Simulation summary

| formula | symmetry | system | method | result |
|---|---|---|---|---|
| Zr₂Ir₆B | #123 | W_Zr center, 1 out of 8 | DFT-PBEsol | energy of substitution 2.79 eV |
| RhGaSb | #216 | (110) surface, 10.8 Å slab | DFT (r2SCAN) | surface formation energy 0.92 J/m2 |
| HfPtS₂Se₂ | #156 | Liᵢ× center, 24-atom supercell | r²SCAN+D3(BJ) | maximum atomic displacement in the host lattice 0.129 Å |
| 4H-SnS₂ | #186 | Bi_S center (site 2 of 2), 1 out of 16 | r²SCAN+D3(BJ) | energy of substitution 2.29 eV |